At the r2SCAN+rVV10 level, a freestanding (001)-oriented tetragonal ZrO$_{2}$ (P42/nmc) thin film with a thickness of 4 cation layers (indexing cell 3.6 Å × 3.6 Å × 5.2 Å, H$_{2}$O uptake of 2 per 26 Å² per side) (remark: not checked against measurements; the film left that phase as it relaxed, and what it became depends on the search) shows a relative change in interlayer spacing from the bulk value for cation layers 1 and 2 (layer 1 at the surface, mean of the two faces) of -2.0 % and a relative change in interlayer spacing from the bulk value for cation layers 2 and 3 (layer 1 at the surface, mean of the two faces) of -2.3 %.